First-principles data

cubic barium sulfide (100) with a cubic Ti<sub>3</sub>AlN(100) overlayer
functional: r2SCAN+rVV10
remark: this method failed a lab check: work of separation
work of separation W<sub>sep</sub>: 0.815 J/m²

thortveitite-type scandium disilicate
functional: DFT (r2SCAN)
net magnetic moment μ: 0.00 μ_B/atom

cubic barium zirconate (100) covered by cubic potassium chloride (100)
functional: r2SCAN+rVV10 with HSE06 band edges
VBO (KCl relative to BaZrO<sub>3</sub>): -0.649 eV
CBO (KCl relative to BaZrO<sub>3</sub>): 1.27 eV

LaOI on MoSTe
functional: r2SCAN+rVV10 with HSE06 band edges
CBO (LaOI relative to MoSTe): 0.763 eV

cubic HfIr<sub>3</sub>(110)/cubic lanthanum hafnate (110)
functional: r2SCAN+rVV10 with HSE06 band edges
remark: this method failed a lab check: a barrier's change between two metals on one substrate
φ<sub>Bn</sub>: 2.22 eV
φ<sub>Bp</sub>: 3.68 eV

P-3m1 ZrS2(0001) on I41/amd HfSiO4(101)
functional: r2SCAN+rVV10 with HSE06 band edges
VBO (ZrS<sub>2</sub> relative to HfSiO<sub>4</sub>): -0.151 eV
CBO (ZrS<sub>2</sub> relative to HfSiO<sub>4</sub>): -5.77 eV

orthorhombic AcNi<sub>5</sub>Si<sub>3</sub> in Cmcm
functional: DFT (r2SCAN)
D<sub>calc</sub>: 7.78 g/cm^3
ΔE vs. competing phases: -51 meV per atom
E<sub>coh</sub> per atom: 5.19 eV/atom
DOS(E<sub>F</sub>): 0.42 per eV per atom

cubic platinum(100)/monoclinic Ga<sub>4</sub>GeO<sub>8</sub>(20-1)
functional: r2SCAN+rVV10 with HSE06 band edges
remark: this method failed a lab check: a barrier's change between two metals on one substrate
φ<sub>Bn</sub>: -0.0972 eV
φ<sub>Bp</sub>: 4.35 eV

I41/amd Sn(101) on P63/mmc AgCoO2(0001)
functional: r2SCAN+rVV10
remark: this method failed a lab check: work of separation
work of separation W<sub>sep</sub>: 2.26 J/m²

cubic indium phosphide (110) covered by cubic Sr<sub>3</sub>BiN(110)
functional: r2SCAN+rVV10 with HSE06 band edges
VBO (Sr<sub>3</sub>BiN relative to InP): 1.43 eV
CBO (Sr<sub>3</sub>BiN relative to InP): 0.777 eV

vertical bismuth telluride/molybdenum ditelluride heterostructure of monolayers
functional: r2SCAN+rVV10
remark: unreliable, as it has next to no gap
interface binding energy: 15.5 meV/Å²
interfacial distance: 3.74 Å
interface dipole barrier: 0.0639 eV

orthorhombic scandium aluminate (110) with a tetragonal indium(101) overlayer
functional: r2SCAN+rVV10
remark: this method failed a lab check: work of separation
work of separation W<sub>sep</sub>: 0.706 J/m²

P42/mmc PtS(101) on Fm-3m Cs2ZrCl6(110)
functional: r2SCAN+rVV10 with HSE06 band edges
VBO (PtS relative to Cs<sub>2</sub>ZrCl<sub>6</sub>): 2.85 eV
CBO (PtS relative to Cs<sub>2</sub>ZrCl<sub>6</sub>): -0.505 eV

hexagonal Sc<sub>5</sub>Si<sub>3</sub> in P6<sub>3</sub>/mcm
functional: DFT (r2SCAN)
D<sub>calc</sub>: 3.26 g/cm^3
ΔE vs. competing phases: -90 meV per atom
E<sub>coh</sub> per atom: 5.08 eV/atom
DOS(E<sub>F</sub>): 0.60 per eV per atom
experiment: density = 3.3 g/cm³ (Mn5Si3 type)

P63/mmc Zr3Al3C5(0001) on Pm-3m HfRu(111)
functional: r2SCAN+rVV10
work of separation W<sub>sep</sub>: 3.36 J/m²
minimum interfacial distance: 1.92 Å
ΔΦ (Zr<sub>3</sub>Al<sub>3</sub>C<sub>5</sub> relative to HfRu): 0.561 eV

orthorhombic Nb<sub>3</sub>B<sub>4</sub>(001) with a cubic LaPd<sub>3</sub>(110) overlayer
functional: r2SCAN+rVV10
work of separation W<sub>sep</sub>: 3.82 J/m²
minimum interfacial distance: 2.34 Å
ΔΦ (LaPd<sub>3</sub> relative to Nb<sub>3</sub>B<sub>4</sub>): 0.176 eV

trigonal Sc<sub>2</sub>WO<sub>6</sub> in P321
functional: DFT (r2SCAN)
bulk modulus K: 172 GPa

In<sub>0.5625</sub>Al<sub>0.4375</sub>P/In<sub>0.0625</sub>Al<sub>0.9375</sub>As interface (substrate: In<sub>0.0625</sub>Al<sub>0.9375</sub>As(001))
functional: HSE06 + spin-orbit coupling
CBO (In<sub>0.0625</sub>Al<sub>0.9375</sub>As relative to In<sub>0.5625</sub>Al<sub>0.4375</sub>P): -0.0118 eV
VBO (In<sub>0.5625</sub>Al<sub>0.4375</sub>P relative to In<sub>0.0625</sub>Al<sub>0.9375</sub>As): -0.203 eV
calculated band gap of In<sub>0.5625</sub>Al<sub>0.4375</sub>P: 2.19 eV
calculated band gap of In<sub>0.0625</sub>Al<sub>0.9375</sub>As: 1.97 eV

tetragonal yttrium phosphate (100) covered by tetragonal RbAgO(110)
functional: r2SCAN+rVV10 with HSE06 band edges
VBO (RbAgO relative to YPO<sub>4</sub>): 2.19 eV
CBO (RbAgO relative to YPO<sub>4</sub>): -2.80 eV

cubic zinc sulfide (110) with a hexagonal tantalum diboride (10-11) overlayer
functional: r2SCAN+rVV10
minimum interfacial distance: 1.91 Å
potential step due to the interface dipole: -0.0631 eV

orthorhombic LaAsTe(001) covered by rhombohedral strontium nitride bromide (10-14)
functional: r2SCAN+rVV10 with HSE06 band edges
VBO (Sr<sub>2</sub>NBr relative to LaAsTe): -0.855 eV
CBO (Sr<sub>2</sub>NBr relative to LaAsTe): 1.57 eV

vertical molybdenum sulfide selenide/zirconium diselenide heterostructure of monolayers
functional: HSE06 with r2SCAN's spin-orbit shift
calculated band gap of ZrSe<sub>2</sub>: 1.08 eV
calculated band gap of MoSeS: 1.94 eV

a-Hf<sub>0.8</sub>Al<sub>0.2</sub>O<sub>1.9</sub> deposited on gallium nitride
functional: DFT (r2SCAN)
remark: a learned potential made the glass
mass density of the insulator: 7.82 g/cm^3
insulator ε<sub>∞</sub>: 3.78

fluorite-type ceria(110)/silver(001) interface
functional: r2SCAN+rVV10 with HSE06 band edges
φ<sub>Bn</sub>: 1.08 eV

cubic aluminum phosphide (110) with an orthorhombic ruthenium diarsenide (010) overlayer
functional: r2SCAN+rVV10
work of separation W<sub>sep</sub>: 1.76 J/m²
minimum interfacial distance: 2.48 Å
potential step due to the interface dipole: -0.290 eV

orthorhombic yttrium scandate (001) with an orthorhombic potassium peroxide (110) overlayer
functional: r2SCAN+rVV10
work of separation W<sub>sep</sub>: 1.01 J/m²
minimum interfacial distance: 2.19 Å
potential step due to the interface dipole: -3.07 eV

monoclinic tantalum oxynitride (100) covered by trigonal CaCd<sub>2</sub>P<sub>2</sub>(0001)
functional: r2SCAN+rVV10 with HSE06 band edges
VBO (CaCd<sub>2</sub>P<sub>2</sub> relative to TaON): 2.63 eV
CBO (CaCd<sub>2</sub>P<sub>2</sub> relative to TaON): 1.17 eV

P212121 KAs(001) on I-42d CuGaSe2(110)
functional: r2SCAN+rVV10 with HSE06 band edges
VBO (KAs relative to CuGaSe<sub>2</sub>): 1.11 eV
CBO (KAs relative to CuGaSe<sub>2</sub>): 1.09 eV

cubic boron phosphide (110) with a tetragonal zinc phosphide (100) overlayer
functional: r2SCAN+rVV10
work of separation W<sub>sep</sub>: 1.46 J/m²
minimum interfacial distance: 1.98 Å
potential step due to the interface dipole: -0.602 eV

cubic NdPt<sub>2</sub>(100) with a cubic thorium monophosphide (100) overlayer
functional: r2SCAN+rVV10
work of separation W<sub>sep</sub>: 2.22 J/m²
minimum interfacial distance: 2.43 Å
ΔΦ (ThP relative to NdPt<sub>2</sub>): -1.39 eV

Fd-3m LaRu2(110) on Pnma YAlO3(001)
functional: r2SCAN+rVV10
minimum interfacial distance: 2.14 Å
potential step due to the interface dipole: -0.0712 eV

C2/m Hf2Te(001) on Fm-3m Al(110), fit 3
functional: r2SCAN+rVV10
work of separation W<sub>sep</sub>: 1.17 J/m²
minimum interfacial distance: 2.78 Å
ΔΦ (Hf<sub>2</sub>Te relative to Al): -0.760 eV